Simulation summary

Formula  Space group  Case  Theory  Remark  Result  experiment
calcium ferrite-type Al2CaO4  Pnma  (110) slab  r²SCAN+rVV10  -  surface energy per unit area 1.96 J/m^2  -
AgIn2AsS2  I-4m2  (001) surface  r2SCAN meta-GGA  may be polar  surface energy per unit area 0.96 J/m^2  -
AuS4V2  Cm  -  r²SCAN+rVV10  -  mean atomic volume 16.9 Å³/atom  -
Cu5GePd4  P-1  -  r2SCAN meta-GGA  -  formation enthalpy -0.21 eV/atom  -
Be35MoO36  P3m1  -  r²SCAN0  -  calculated VBM–CBM gap 3.69 eV  -
AgF6LiTi  P-31c  -  HSE06 hybrid DFT  -  calculated VBM–CBM gap 4.15 eV  -
SbSe7Sn4  Cm  (001) slab  RPBE  -  surface energy per unit area 0.01 J/m^2  -
Bi7Sb24Se48Tc  P1  -  r²SCAN+rVV10  -  bulk modulus K 27 GPa  -
A15 Nb3Pt  Pm-3n  no spin  r²SCAN+rVV10  -  ρ 11.48 g/cm3; cohesive energy per atom 7.06 eV/atom; density of states at the Fermi level 1.335 per eV per atom  Nb3Pt (Pm-3n): density 11.5 g/cm³
Gd2MoO6  C2/c  -  r2SCAN meta-GGA  -  OH adsorption free energy 2.78 eV; oxygen evolution overpotential η 1.55 V; ΔG_O* − ΔG_OH* 2.11 eV; absolute difference between 1.6 eV and the free energy change of the OH-to-O step 0.51 eV  -
InGaTe3  Cc  -  HSE06 hybrid DFT  -  calculated direct band gap 1.51 eV; calculated E_gap with SO coupling 1.30 eV; ρ 5.41 g/cm3; decomposition energy ΔEd (compound minus competing phases) 2 meV per atom  -
AsBiGeZn  R3m  -  r²SCAN+rVV10  -  formation enthalpy -0.03 eV/atom  -